Calculated properties

α-cristobalite SiO2(101) with 4.9 NH2 per nm², reaction N-H* + Hf(MeCp)2Me(OMe) → N-Hf(MeCp)2Me* + MeOH (Hf(MeCp)2Me(OMe) = methoxo(methyl)bis(methylcyclopentadienyl)hafnium), 1.63 nm² cell / r²SCAN+rVV10 (remark: the slab has a lower form; the surface is metastable, as it has a lower form) / bond distance of the new Hf-N bond in the final state 2.08 Å
Ru(0001) with O adatoms occupying 25% of the hcp hollow sites in a (2×2) array, reaction HfCp(NMe2)3 → C11H22HfN3* + H* (by C-H scission, on the surface's metal atoms; HfCp(NMe2)3 = (cyclopentadienyl)tris(dimethylamido)hafnium), 1.01 nm² periodic slab model / rev-vdW-DF2//r²SCAN+rVV10 (remark: r2SCAN+rVV10 missed its lab check on barriers; crowded by its periodic images) / apparent activation energy relative to the separated reactants -1.48 eV
pristine (100) surface of TiN, reaction C4H7O2* → C4H7O* + O* at a full inhibitor layer of butanoic acid (bound by nPrCOOH → C4H7O2* + ½ H2; 5.6 per nm²), 1.78 nm² periodic slab model / transition-state theory on rev-vdW-DF2//r²SCAN+rVV10 (remark: r2SCAN+rVV10 missed its lab check on layers' densities and losses; faster ways of decomposing weren't searched; the loss may only thin the layer; the product can fall back, so it assumes a further step that takes 1 s; the products may lie far above their lowest places; with estimated vibrations) / log10 of the net rate per site in s⁻¹ at 150 °C, ignoring competing reactions -25.3 / log10 of the net rate per site in s⁻¹ at 250 °C, ignoring competing reactions -20.5 / log10 of the net rate per site in s⁻¹ at 350 °C, ignoring competing reactions -17.2 / log10 of the net rate per site in s⁻¹ at 450 °C, ignoring competing reactions -14.9
bare (111) face of copper, reaction Co(CO)3(NO) → Co(CO)3* + NO* at a full inhibitor layer of aniline (bound by aniline → C6H6N* + ½ H2; 5.4 per nm²), 1.48 nm² periodic slab model / optB88-vdW//r²SCAN+rVV10 (remark: not checked against measurements; a structure isn't fully relaxed; a surface atom is drawn up, over an unknown barrier; from a constrained structure, not a true saddle) / apparent activation energy relative to the separated reactants 5.07 eV / energy barrier with respect to the adsorbed state 5.45 eV / inhibitor-induced shift in transition-state energy (inhibited minus uninhibited surface, each at its best site) 5.30 eV